| Compound | System | Theory | Nearest-neighbour distance d_NN of H (neighbour: Ge), charge +1 [Å] | Δr(H) from the lattice site, q = +1 [Å] |
|---|---|---|---|---|
| rutile germanium dioxide | hydrogen substitutional on oxygen | r²SCAN | 1.84 | 0.13 |